Computed values

When F_O in low-density a-InGaZnO4 (5.53 g/cm³) (Fermi energy set to the CBM, with respect to ½F2 and ½O2) is calculated with HISS (remark: a learned potential made the glass; not checked against measurements; some of its traps are shallow in r2SCAN, and may ionise in a larger cell), the formation energy standard deviation among defect sites, charge -1 is 0.56 eV.